short-circuited Pt/PbTiO3/Pt heterostructure (tetragonal P4mm film, all layers (001)-oriented), 17 cation planes thick, ending in TiO2, fcc Pt strained to fit the film, abrupt single-domain model, with Sn in place of all the outermost cations at its top interface, polarized toward the top interface, at the interface that the polarization points away from / r²SCAN+rVV10 (remark: not checked against measurements) / areal number density of film O to electrode Pt contacts: 13.3 per nm² / d_min(O_film–Pt_electrode): 2.04 Å / avg. contact length, film O to electrode Pt: 2.04 Å / areal number density of film Ti to electrode Pt contacts: 26.6 per nm² / d_min(Ti_film–Pt_electrode): 3.08 Å / avg. contact length, film Ti to electrode Pt: 3.08 Å